Computed values

PBEsol gives a surface step running in the [011] direction on the (100) facet with aluminum termination of ruthenium monoaluminide [Pm-3m, #221] (vicinal (6 -1 1), 12.6 Å terraces, step height one layer, no reconstruction, stoichiometric, lowest-energy PBEsol edge termination at mid-range μ, minimum edge CN = 6 on Al, for Al with CN = 13 within 3.09 Å) an outward displacement from the bulk site (normal to the vicinal surface) of -0.07 Å and a mean change in its bond lengths from the bulk of -1.2 %.
PBEsol predicts that the [11-2]-oriented open step edge on the (111) face of cobalt disilicide (fluorite structure, unreconstructed, terrace ending in a whole Si-Co-Si layer, one layer high, from the vicinal (375) surface with terraces 9.4 Å wide, second lowest-energy edge termination in PBEsol at midway chemical potentials, whose least coordinated atom is Si with 5 neighbours, stoichiometric, for the Si atom with 8 neighbours within 2.76 Å) has an outward displacement from the bulk site (normal to the vicinal surface) of 0.06 Å and a mean change in its bond lengths from the bulk of 0.6 %.
PBEsol gives the [11-2]-oriented open step edge on the (111) face of copper [Fm-3m, #225] (stepped (243) face without reconstruction, monolayer steps, 7.6 Å terrace width, 11-coordinate Cu atom counting bonds up to 3.03 Å) an outward displacement from the bulk site (normal to the vicinal surface) of 0.03 Å, a mean change in its bond lengths from the bulk of -0.2 % and a centre of its occupied d states (relative to the Fermi level) of -2.82 eV.
PBEsol gives the surface step with line direction [1-11] on the (110) plane of moly disilicide (C11b structure, unreconstructed, one layer high, from the vicinal (3 2 -1) surface with terraces 9.8 Å wide, lowest-energy edge termination in PBEsol at midway chemical potentials, whose least coordinated atom is Si with 5 neighbours, stoichiometric, for the Mo atom with 7 neighbours within 3.13 Å) an outward displacement from the bulk site (normal to the vicinal surface) of -0.11 Å, a mean change in its bond lengths from the bulk of -2.2 % and a centre of its occupied d states (relative to the Fermi level) of -2.29 eV.
PBEsol gives the B step (close-packed, with a triangular microfacet) on the N-ended (111) surface of TiN [Fm-3m] (unreconstructed, one layer high, from the vicinal (332) surface with terraces 13.8 Å wide, lowest-energy edge termination in PBEsol at midway chemical potentials, whose least coordinated atom is N with 3 neighbours, with 0.67 fewer N atoms per period than the crystal and its terraces would have, mean over the N atoms with 3 neighbours within 2.53 Å) an outward displacement from the bulk site (normal to the vicinal surface) of -0.17 Å and a mean change in its bond lengths from the bulk of -9.4 %.
PBEsol predicts that the step along [1-10] on the (110) surface of NiAl [Pm-3m] (unreconstructed, one layer high, from the vicinal (3 3 -1) surface with terraces 8.6 Å wide, second lowest-energy edge termination in PBEsol at midway chemical potentials, whose least coordinated atom is Ni with 7 neighbours, with 0.5 fewer Al atoms per period than the crystal and its terraces would have, for the Al atom with 11 neighbours within 2.98 Å) has an outward displacement from the bulk site (normal to the vicinal surface) of 0.15 Å and a mean change in its bond lengths from the bulk of 1.1 %.
PBEsol gives the B step edge (close-packed, triangular microfacet) on the (111) face of scandium trialuminide (L12 structure, unreconstructed, one layer high, from the vicinal (332) surface with terraces 13.3 Å wide, second lowest-energy edge termination in PBEsol at midway chemical potentials, whose least coordinated atom is Sc with 7 neighbours, with 0.33 more Sc atoms per period than the crystal and its terraces would have, mean over the Al atoms with 9 neighbours within 3.46 Å) an outward displacement from the bulk site (normal to the vicinal surface) of 0.14 Å and a mean change in its bond lengths from the bulk of 0.8 %.
r2SCAN predicts that the (211) surface of Mo [Im-3m] (15.4 Å slab, relaxed in the 1×1 cell, cut between atomic planes 1.29 Å apart, for the Mo atom 1.07 Å below the outermost atom) has an outward displacement from the bulk site of 0.03 Å, a lateral displacement from the bulk site of 0.04 Å, a Bader charge of 0.04 e and a shortest Mo-Mo distance of 2.639 Å.
PBEsol gives the surface step with line direction [010] on the (100) plane of aluminium [Fm-3m, #225] (stepped (701) face without reconstruction, monolayer steps, 14.1 Å terrace width, 9-coordinate Al atom counting bonds up to 3.41 Å) an outward displacement from the bulk site (normal to the vicinal surface) of 0.13 Å and a mean change in its bond lengths from the bulk of 0.9 %.
PBEsol gives a step-edge kink (close-packed B step with triangular microfacets) on the (111) facet of metallic rhodium [Fm-3m, #225] (stepped and kinked (13 15 7) surface, not reconstructed, inter-kink distance = 9.3 Å, terrace width = 7.7 Å, at the Rh site coordinated by 8 atoms within 3.20 Å) an outward displacement from the bulk site (normal to the vicinal surface) of -0.09 Å, a mean change in its bond lengths from the bulk of -1.3 % and a centre of its occupied d states (relative to the Fermi level) of -2.47 eV.